{"compound": "LaAu₂Ga₃", "space_group": "P6/mmm", "method": "r2SCAN meta-GGA", "mean atoms-in-molecules (AIM) charge on La [e]": 1.58, "mean atoms-in-molecules (AIM) charge on Au [e]": -0.92, "mean atoms-in-molecules (AIM) charge on Ga [e]": 0.09}
{"compound": "Na2ScInSe4", "space_group": "P2/m", "method": "r2SCAN meta-GGA", "mean atoms-in-molecules (AIM) charge on Na [e]": 0.86, "mean atoms-in-molecules (AIM) charge on Sc [e]": 1.84, "mean atoms-in-molecules (AIM) charge on In [e]": 1.29, "mean atoms-in-molecules (AIM) charge on Se [e]": -1.21}
{"compound": "Nb₂RhGa", "space_group": "Pmmm", "method": "r2SCAN meta-GGA", "mean atoms-in-molecules (AIM) charge on Nb [e]": 0.77, "mean atoms-in-molecules (AIM) charge on Rh [e]": -1.13, "mean atoms-in-molecules (AIM) charge on Ga [e]": -0.42}
{"compound": "CeTl₂Sn", "space_group": "P4/mmm", "method": "r2SCAN meta-GGA", "mean atoms-in-molecules (AIM) charge on Ce [e]": 1.34, "mean atoms-in-molecules (AIM) charge on Tl [e]": -0.38, "mean atoms-in-molecules (AIM) charge on Sn [e]": -0.57}
{"compound": "SrMg4In8", "space_group": "I4/mmm", "method": "r2SCAN meta-GGA", "mean atoms-in-molecules (AIM) charge on Sr [e]": 1.37, "mean atoms-in-molecules (AIM) charge on Mg [e]": 1.43, "mean atoms-in-molecules (AIM) charge on In [e]": -0.89}
{"compound": "NaAcCr₂O₈", "space_group": "I4̄m2", "method": "r2SCAN meta-GGA", "mean atoms-in-molecules (AIM) charge on Na [e]": 0.92, "mean atoms-in-molecules (AIM) charge on Cr [e]": 2.20, "mean atoms-in-molecules (AIM) charge on Ac [e]": 2.41, "mean atoms-in-molecules (AIM) charge on O [e]": -0.97}
{"compound": "NaLi₂CeBi₂", "space_group": "P3̄m1", "method": "r2SCAN+rVV10", "mean atoms-in-molecules (AIM) charge on Na [e]": 0.79, "mean atoms-in-molecules (AIM) charge on Li [e]": 0.86, "mean atoms-in-molecules (AIM) charge on Ce [e]": 1.52, "mean atoms-in-molecules (AIM) charge on Bi [e]": -2.01}
{"compound": "SrIrCu₂", "space_group": "R3̄m", "method": "r2SCAN meta-GGA", "mean atoms-in-molecules (AIM) charge on Sr [e]": 1.41, "mean atoms-in-molecules (AIM) charge on Ir [e]": -1.10, "mean atoms-in-molecules (AIM) charge on Cu [e]": -0.16}
{"compound": "MnSb₂Se₄", "space_group": "C2/m", "method": "r2SCAN+rVV10", "mean atoms-in-molecules (AIM) charge on Mn [e]": 1.17, "mean atoms-in-molecules (AIM) charge on Sb [e]": 1.02, "mean atoms-in-molecules (AIM) charge on Se [e]": -0.80}
{"compound": "Mn₂AlC", "space_group": "R3m", "method": "r2SCAN meta-GGA", "mean atoms-in-molecules (AIM) charge on Mn [e]": 0.47, "mean atoms-in-molecules (AIM) charge on Al [e]": 0.41, "mean atoms-in-molecules (AIM) charge on C [e]": -1.35}
{"compound": "Ni₆IrPd", "space_group": "P4/mmm", "method": "r2SCAN meta-GGA", "mean atoms-in-molecules (AIM) charge on Ni [e]": 0.16, "mean atoms-in-molecules (AIM) charge on Ir [e]": -0.53, "mean atoms-in-molecules (AIM) charge on Pd [e]": -0.40}
{"compound": "Ba₂Au₃In", "space_group": "Fmmm", "method": "r2SCAN meta-GGA", "mean atoms-in-molecules (AIM) charge on Ba [e]": 1.32, "mean atoms-in-molecules (AIM) charge on Au [e]": -0.87, "mean atoms-in-molecules (AIM) charge on In [e]": -0.03}